First-principles data

BaSrTiPbO6 [Pmm2], +0.8% biaxial strain in the (001) plane
functional: r²SCAN
remark: doubtful
harmonic average of the effective mass of holes over crystal directions: 1.241 m0

orthorhombic MgZn2O3 [Imm2], +1% uniaxial strain along [010]
functional: PET-MAD-S 1.6 (machine-learned potential)
atomic volume: 12 Å³ per atom

hexagonal InGa2P3 [P63mc]
functional: r²SCAN
elastic constant C33: 178.9 GPa
elastic constant C44: 37.91 GPa
Poisson's ratio ν_H in the Hill approximation: 0.253
Vickers hardness predicted by an empirical model: 7.006 GPa
longitudinal sound velocity v_l (polycrystalline): 5.676 km/s
shear sound speed (polycrystalline): 3.263 km/s

cubic Ru3Si [Fm-3m], on the lattice of Fe3Si
functional: WC
DOS within ~0.2 eV of E_F: 1.276 states/eV per atom
Fermi-surface average of v_F: 2.655 10⁵ m/s

rhombohedral InSbSTe2 [R3m]
functional: HSE06@PBE
remark: doubtful: the step to a band edge, which was taken from another method's bands, may not hold here
calculated energy band gap: 0.4 eV

rhombohedral Sc2InAlO6 [R3], R3 order with 100% unlike pairs
functional: PBE
a: 5.286 Å
c-axis lattice parameter: 14.16 Å
density ρ: 4.764 g/cm3
average nearest-neighbor distance: 1.998 Å

ReWS4 [P-6m2]
functional: PBE
remark: doubtful: it includes the strain energy of another functional's geometry
E_f: -0.6 eV per atom

delta-TiCu [P4/mmm]
functional: PBEsol
DOS within ~0.2 eV of E_F: 1.242 states/eV per atom
Fermi-surface average of v_F: 3.833 10⁵ m/s